NaIn (space group Pm-3m), (110) surface, 13.4 Å film; DFT-LDA (remark: doubtful: it includes the strain energy of another functional's geometry); surface energy σ: 0.49 J/m^2
cubic CdO (space group Fm-3m, No. 225), Sb_{Cd} center, 1 out of 16; DFT-LDA; a: 4.672 Å; average distance from the impurity site to the 6 nearest atoms: 2.312 Å; volume change per atom: 2.087 %
rhombohedral CdBe4S3Se2(11-20) slab (space group R3m, No. 160), film thickness 5.4 Å; r2SCAN meta-GGA; IP: 6.38 eV
rhombohedral BaCP2(10-10) slab (space group R-3m, No. 166), film thickness 9.0 Å; LAK; electron affinity χ: 3.61 eV
monoclinic HfTaSi4 (space group C2/m, No. 12); revPBE (remark: doubtful: it includes the strain energy of another functional's geometry); ΔEf: -0.37 eV per atom
Zn2SSe (space group P3m1), (11-20) surface, 3.9 Å film; DFT (PBE); electron affinity χ: 3.27 eV
Ga2SeS, S_{Se}^{0} center in a sheet, 36-atom supercell; HSE06 hybrid DFT; calculated widest band gap in the vicinity of the Fermi level: 3.143 eV; calculated energy of the lowest unoccupied state relative to the highest occupied state: 3.143 eV
HfSn3S4Se4, sheet; DFT-LDA; IP: 6.46 eV
trigonal Ge2SbGaTe5 (space group P3m1, No. 156); DFT-LDA (remark: doubtful: it includes the strain energy of another functional's geometry); ΔEf: -0.10 eV per atom
W3S5Te, V_{W}^{0} center (next to 5 S and 1 Te) in a sheet, 27 atoms per supercell, pure elements as reference; DFT (PBE); formation energy E_f: 5.60 eV
Ga3P2As (space group P3m1), (11-20) surface, 7.8 Å film; r2SCAN meta-GGA; electron affinity χ: 4.09 eV
tetragonal HfZrSi2O8 (space group I-4m2, No. 119), V_{Zr}^{0} center, 48-atom supercell; DFT (PBE); calculated widest band gap in the vicinity of the Fermi level: 4.475 eV; calculated energy of the lowest unoccupied state relative to the highest occupied state: 0.000 eV
monoclinic Ru5Rh2(100) slab (space group C2/m, No. 12), film thickness 4.4 Å; DFT (PBEsol); surface energy σ: 3.03 J/m^2
chalcopyrite AgGaSe2(110) slab, film thickness 4.3 Å; DFT (PBE); mean NN distance: 2.426 Å; z_max − z_min of the slab's atomic positions: 3.323 Å; minimum distance between any two atoms: 2.380 Å
cubic Cd3HgTe4 (space group P-43m, No. 215); MACE-MPA-0 (machine-learned potential); max. Γ phonon freq. (computed cell): 128.2 cm⁻¹; excess enthalpy over a mechanical mixture of F-43m CdTe and F-43m HgTe: 0.915 meV per atom
CdF2, isolated sheet; DFT (PBE); a: 3.542 Å; thickness between the outermost atoms: 2.002 Å
triclinic HfPbGeSiO8 (space group P-1, No. 2); DFT (PBE); orientationally averaged effective hole mass (harmonic average): 1.824 m_e; max. Γ phonon freq. (computed cell): 779.9 cm⁻¹; excess enthalpy over a mechanical mixture of C2/m Hf2GeSiO8 and C2/m Pb2GeSiO8: 6.274 meV per atom
CoPt2NiSi2 (space group R3m); MACE-MPA-0 (machine-learned potential); G_Hill: 53.46 GPa; Young's modulus E in the Hill approximation: 145.9 GPa; elastic tensor component C11: 289.6 GPa; elastic tensor component C12: 159.9 GPa; elastic tensor component C13: 154.1 GPa; elastic tensor component C33: 178.1 GPa
tetragonal Fe (space group I4/mmm, No. 139); PBE+U; N(E) within ~0.4 eV of EF: 0.611 states/eV per atom; maximum local spin moment: 2.978 μB; vs experiment: Fe (fcc, Fm-3m): ordered moment 0.7 μB (for Fe, metastable fcc phase)
C15 LaIr2, V_{La}^{0} center, 24-atom supercell; DFT (PBE); average displacement of first-nearest-neighbor atoms away from the defect site: -0.051 Å; maximum displacement of a host atom from its unrelaxed position: 0.431 Å
rhombohedral MoB2, V_{Mo}^{0} center, 24-atom simulation cell, B-rich chemical potentials; DFT (PBEsol); formation energy E_f: 2.31 eV
Bi2InSbTe3Se3, sheet; PBE+D3; IP: 5.38 eV
trigonal PtAsBr (space group P3m1, No. 156), isolated sheet, 1L; PBE+D3(BJ); mean NN distance: 2.547 Å; thickness between the outermost atoms: 3.074 Å; a: 3.590 Å
cubic CrFeCoSi (space group F-43m, No. 216); DFT (PBE) (remark: doubtful); a: 5.657 Å